Computed values

- gaseous MoMe(CO)2, name: dicarbonyl(methyl)molybdenum: ωB97M-V//ωB97X-D3(BJ) electronic energy of the quartet relative to the doublet 0.39 eV
- gaseous CoH(chd)⁺, doublet, rearranged, cation of: (1,3-cyclohexadiene)hydridocobalt: ωB97M-V//ωB97X-D3(BJ) (remark: spin-contaminated) electronic energy of the quartet relative to the doublet 0.33 eV
- gaseous Ru(Me-amd)(CO), name: carbonyl(N,N'-dimethylacetamidinato)ruthenium: B2GP-PLYP-D3(BJ)//ωB97X-D3(BJ) electronic energy of the quartet relative to the doublet 0.44 eV
- gaseous RuCpH⁻, doublet, anion of: (cyclopentadienyl)hydridoruthenium: PBE0-D3(BJ)//ωB97X-D3(BJ) (remark: a ground state's spin is unsure) electronic energy of the quartet relative to the doublet 0.03 eV
- gaseous WMe4⁻, doublet, anion of: tetramethyltungsten: ωB97M-V//ωB97X-D3(BJ) electronic energy of the quartet relative to the doublet 0.30 eV
- gaseous NiCl2⁺, doublet, cation of: nickel dichloride: ωB97M-V//ωB97X-D3(BJ) (remark: a ground state's spin is unsure; spin-contaminated) electronic energy of the quartet relative to the doublet 0.07 eV
- gaseous IrClBr2⁻, doublet, anion of: dibromochloroiridium: B2GP-PLYP-D3(BJ)//ωB97X-D3(BJ) (remark: a ground state's spin is unsure) electronic energy of the quartet relative to the doublet 0.16 eV
- gaseous IrOCl3⁻, doublet, anion of: trichlorooxoiridium: PBE0-D3(BJ)//ωB97X-D3(BJ) (remark: a ground state's spin is unsure) electronic energy of the quartet relative to the doublet 0.00 eV
- gaseous RuCpCl⁻, doublet, anion of: chloro(cyclopentadienyl)ruthenium: r²SCAN-D4//ωB97X-D3(BJ) (remark: a ground state's spin is unsure) electronic energy of the quartet relative to the doublet 0.22 eV
- gaseous RhF2(OH)⁺, doublet, cation of: difluoro(hydroxo)rhodium: r²SCAN-D4//ωB97X-D3(BJ) (remark: a ground state's spin is unsure) electronic energy of the quartet relative to the doublet -0.02 eV
- gaseous Rh(iPr-amd)⁺, doublet, cation of: (N,N'-diisopropylacetamidinato)rhodium: PBE0-D3(BJ)//ωB97X-D3(BJ) electronic energy of the quartet relative to the doublet 0.45 eV
- gaseous Ir(NMe2)⁻, doublet, anion of: (dimethylamido)iridium: ωB97M-V//ωB97X-D3(BJ) electronic energy of the quartet relative to the doublet 0.18 eV